First-principles data

Compound; Space group; Case; Method; Remark; Result
surface-bound S atom on a slab of RhAl(110) with Al and Rh in the top layer; -; 1.3 S atoms/nm², most stable site; rev-vdW-DF2; -; "largest atomic displacement in the host lattice 0.17 Å; energy cost of distorting the host lattice 0.24 eV"
iron (Fe); Im-3m; cleavage along a (100) plane doped with Sb at Fe sites, 3.22 Sb per nm² or 1 per 4 primitive cells of the plane, neutral cell, cut between atomic planes 1.39 Å apart; r2SCAN+rVV10 on rescaled PBEsol geometries; not checked against measurements; maximum traction under rigid separation (estimated at the PBEsol peak-traction opening) 28.2 GPa
cubic yttrium oxide; -; vanadium dopant on an Y site, charge -1, spin 3/2, on the Y site with 6 O at a mean 2.28 Å, about S6 symmetry, nucleus: Y with 6 O at 2.23 to 2.33 Å, 3.45 Å from the atom with the most spin, mean of 6 alike; HSE06; -; "local spin population from Voronoi analysis 0.001 electrons; integrated d spin density inside the atomic PAW sphere 0.001 electrons; f-orbital spin population in the atom's PAW sphere 0.001 electrons"
amorphous In-Ga oxide (In:Ga = 1:5); -; "O atom (bonded to 1 In and 3 Ga; to 1 In and 2 Ga without the defect; 3.79 Å from the defect) at an O vacancy with two H 3.9 and 4.1 Å away (charge 0; as two H on metals; the missing O was bonded to 3 Ga; the metals nearest to the vacant site are Ga at 2.1 Å, Ga at 2.1 Å, Ga at 2.8 Å, Ga at 2.9 Å and Ga at 2.9 Å)"; LAK on r2SCAN geometries; "such values missed their lab check; a learned potential made the glass; includes a lasting rearrangement of the glass"; C_Q (e²qQ/h) of ¹⁷O -2.40 MHz
Nb4N3; I4/mmm; Pt on N's site, the lowest of the inequivalent sites, rich limits set by the pure elements or spontaneous vacancies, ignoring other compounds; PBEsol on r2SCAN geometries; not checked against measurements; "solution energy of Pt under Nb-rich conditions, relative to bulk Pt 4.12 eV; solution energy of Pt under N-rich conditions, relative to bulk Pt 6.84 eV"
monoclinic ZrO2; P21/c; C on O's site next to Sc on Zr's site, charge +1, spin 1, on the O site with 3 Zr at a mean 2.09 Å, about C1 symmetry, nucleus: Zr with 6 O at 2.10 to 2.23 Å and 1 C at 2.37 Å, 2.37 Å from the atom with the most spin; DD-PBE0 on HSE06 geometries; -; "e²qQ/h (⁹¹Zr) -38.8 MHz; local spin population from Voronoi analysis 0.088 electrons"
fluorinated rutile SnO2(110), with 4.7 terminal F and 4.7 bridging F per nm²; -; recoil ejection of O from the surface, kick along the outward normal to the O atom, which has 3 O-Sn bonds to the surface and lies 2.02 Å below the highest atom, 1.29 nm² cell at 0 K, one trajectory after a recoil of 9.171 eV; r2SCAN molecular dynamics; -; "vertical rise Δz of O at 5.19 fs 0.54 Å; vertical rise Δz of O at 10.84 fs 1.07 Å; vertical rise Δz of O at 16.76 fs 1.51 Å; vertical rise Δz of O at 27.05 fs 2.02 Å; vertical rise Δz of O at 40.04 fs 2.52 Å; vertical rise Δz of O at 54.34 fs 3.00 Å"
Ru substituting for Al at the (112)[1-10] symmetric tilt grain boundary in θ-CuAl2; -; 1.21 solute atoms per nm²; r²SCAN; "not checked against measurements; may include another fault beside the boundary; a lower structure may exist; a lower, rearranged form isn't counted"; lowest segregation energy relative to the same kind of site in bulk CuAl2 (negative if bound) -1.05 eV
ruthenium at the symmetric [-111] tilt boundary Σ7 (321) of fcc rhodium; -; 1.23 solute atoms per nm²; PBEsol; the same calculation in r2SCAN missed its lab check; strongest-binding-site segregation energy, relative to the most stable site in bulk Rh (negative if bound) -0.03 eV
quartz (silica); P3_221; Al_Si–As_Si, net spin 0 μB at charge 0 and 1 μB at charge -1; r²SCAN; "one charge is never the lowest (negative U); the carrier changes its orbital on the way; such barriers missed their lab check, and real ones can be far lower"; classical activation energy for hole capture at charge -1, from the CC diagram 0.83 eV
SiHCl3 adsorbed on Si-terminated NiSi2(111) precovered with 7.8 CO per nm²; -; 1.15 nm² cell; rev-vdW-DF2; "this method missed its lab check on clean surfaces; the surface itself rearranges; the layer rearranges into a lower form than its reference; the layer is metastable"; "adsorption energy ΔE_ads (exothermic negative) -0.44 eV; ΔΔE_ads vs. clean surface (positive = weaker binding) -0.04 eV"
w-ZnO:Co with Co at 8.33% of cation sites; -; stress-free, one quasi-random Zn44Co4O48 cell; HSE06; not checked against measurements; "a-axis lattice parameter 3.251 Å; unit-cell edge c 5.220 Å"
hexagonal germanium dioxide; -; N_O–Y_Ge, charge +1, spin 1/2, about C1 symmetry, nucleus: N with 1 O at 1.33 Å, 1 Ge at 1.89 Å and 1 Y at 2.37 Å, part of the defect and with the most spin; PBEsol on HSE06 geometries; "a lower, rearranged state exists; the sign means little, as η is near 1"; quadrupolar coupling constant CQ for nitrogen-14 -4.03 MHz
second transition state in the aqueous oxidation of the Si-Si bond of SiF3-SiH3 (a cluster model of silicon) by H2O2 with NH3; -; "3 further explicit waters, etchant at 1 mol/L, its parts already together, multistep oxidation; at this point: H transfer"; B3LYP-D4/C-PCM; -; "internuclear distance of the scissile Si–Si bond to the leaving group 2.353 Å; imaginary frequency magnitude 588 cm⁻¹"
adsorbed RuCl2(CO)3 on Ru(0001) with preadsorbed Cl at 3.9 atoms/nm²; -; 1.02 nm² cell; rev-vdW-DF2; the layer rearranges into a higher form than its reference, and a lower one may exist; "shortest Ru-Ru bond length at the adsorbate/surface interface 2.76 Å; shortest C-Ru distance (adsorbate C, surface Ru) 1.99 Å; shortest Cl-Ru distance (adsorbate Cl, surface Ru) 2.40 Å; longest Ru-C bond length in the adsorbate 2.17 Å; longest C-O bond length in the adsorbate 1.18 Å; longest Ru-Cl bond length in the adsorbate 2.56 Å"
the reaction HfCp2* → Hf(Cp)* + (Cp)* on Hf/N-terminated HfN(100); -; -; optB88-vdW//rev-vdW-DF2; this method puts whole depositions too far uphill; reaction energy with each species adsorbed separately 0.16 eV